Computed values

hexagonal-diamond Ge (space group P63/mmc), (11-20) surface, 12.0 Å film, hydrogen-capped by WC -> electron affinity (EA) 3.30 eV
PtAu (space group R-3m), (10-10) surface, 6.6 Å film by MACE-MPA-0 (machine-learned potential) -> surface energy 1.22 J m⁻²
CdZnS2 (space group R3m, rhombohedral), neutral vacant sulfur site (next to 4 Zn), 32-atom simulation cell, with respect to the elemental phases by PET-OMAD-S (machine-learned potential) -> formation energy E_f 3.63 eV
cubic magnesium germanide by LDA -> average volume per atom 21.1 Å³ per atom